r²SCAN predicts that WTiC2 (space group Pmm2) has a ΔE_f of -0.2 eV atom⁻¹. r²SCAN gives Al3Ti (space group P4/mmm) a ΔE_f of -0.2 eV atom⁻¹. In the lab, Al3Ti (I4/mmm) shows a formation enthalpy of -34 kcal/mol, or -0.369 eV/atom. PBE+rVV10L gives MoNbTaP3 (space group P-6) a ΔE_f of -0.9 eV atom⁻¹. PW91 gives ZrTaB2 (space group P4/mmm) a ΔE_f of -0.5 eV atom⁻¹.